Simulation summary

According to DFT-r2SCAN, an O atom (bonded to 3 In and 1 Zn; 3.94 Å from the defect) at interstitial H (charge -1; as H on metal; nearest metals Ga at 1.6 Å, Zn at 2.3 Å, Zn at 2.5 Å, In at 3.1 Å and Ga at 3.1 Å) in a-InGaZnO4 (cooling rate 270 K/ps) (remark: not checked against measurements; a learned potential made the glass; usually not the lowest form at this charge; without the cell's charged background, about 0.2 eV higher per unit of positive charge; with the core hole its sign may differ) has an initial-state oxygen 1s core-electron binding energy minus its mean value in the film without defects of -0.07 eV and an O 1s binding energy shift in the initial-state approximation, relative to the same atom without the defect of -0.25 eV.